Simulation summary

indium gallium oxide (amorphous, 1 In per 2 Ga), Ga atom (bonded to 4 O; 3.76 Å from the defect) at interstitial H (charge -1; as H on metal; nearest metals Ga at 1.7 Å, In at 2.1 Å, Ga at 2.5 Å, Ga at 3.1 Å and Ga at 3.4 Å)
functional: HSE06 on r²SCAN geometries
remark: such values missed their lab check; a learned potential made the glass; usually not the lowest form at this charge; the sign means little, as η is near 1
quadrupole coupling C_Q of ⁷¹Ga: 12.3 MHz

the reaction Sc(Me-amd)3(g) + SiH3N(CH3)2(g) → ScSi(s) + CH3NCH2(g) + 3 C2H4(g) + 6 HCN(g) + 13/2 H2(g), Me-amd: N,N'-dimethylacetamidinate
functional: optB88-vdW//rev-vdW-DF2
remark: this method missed its lab check, putting depositions too far uphill
electronic reaction energy: 15.70 eV
reaction free energy with each gas at 1 bar (200 °C): 4.06 eV
reaction free energy with each gas at 1 bar (300 °C): 2.02 eV
reaction free energy with each gas at 1 bar (400 °C): -0.01 eV

the aqueous cleavage of the Ge-O bond of Ge(OH)3-OGe(OH)3 (a cluster model of GeO2) by F⁻, 2 further explicit waters, etchant at 1 mol/L, associative path
functional: ωB97M-V/SMD//B3LYP-D4
remark: this method missed its lab check
Gibbs energy barrier at 25 °C (largest rise from the reactants or any minimum reached first): 57.6 kJ/mol
log10 of the Eyring rate per bond in s⁻¹ (25 °C, 1 mol/L of etchant): 2.7
log10 of the second-order Eyring rate constant per bond in L mol⁻¹ s⁻¹ (25 °C, dilute limit): 6.2

AlTi$_2$C [P6$_3$/mmc], V_C–Cl complex, Cl next to 6 Ti
functional: r²SCAN
vibrational energy ħω of Cl in the fixed host (lowest of three modes): 43 meV
vibrational energy ħω of Cl in the fixed host (middle of three modes): 51 meV
vibrational energy ħω of Cl in the fixed host (highest of three modes): 51 meV

clean copper (110) surface, ordered monolayer of the thiol C4H10S (R-SH → RS* + ½ H2, R = butyl), 3.72 molecules per nm², 1 per cell
functional: r²SCAN+rVV10 on rev-vdW-DF2 geometries
remark: not checked against measurements
work function of the uncoated surface: 4.55 eV

Ru2Al3 [I4/mmm], Cu migration by the vacancy mechanism, on Al's site, paired with a vacancy of Al
functional: r²SCAN
Bader charge of Cu (in the lowest state): -0.62 e
magnetic moment of Cu (in the lowest state): 0.02 μB
relaxation volume (in the lowest state): -9.1 Å³
shortest Cu-Al distance (in the lowest state): 2.52 Å
shortest Cu-Ru distance (in the lowest state): 2.57 Å

zirconium boride [P6/mmm], V_B–O complex, O next to 1 B, including the vacancy's formation, O taken from O2 gas, removed B referred to the pure element
functional: RPBE on rescaled r²SCAN geometries
remark: not checked against measurements
solution energy (without zero-point energy): 1.82 eV
solution energy (with zero-point energy from r2SCAN): 1.86 eV

pristine (010) facet of β-phase Ga$_2$O$_3$, F atom (in F5W; bonded to W; F-W 1.86 Å) of reacted WF6 (split into F5W (on Ga and O) and F (on Ga)), coverage 0.73 per nm²
functional: r²SCAN+rVV10
remark: the surface is metastable, as it has a lower form; other products may be lower
height above the adsorbate-free surface's top heavy atom: 2.7 Å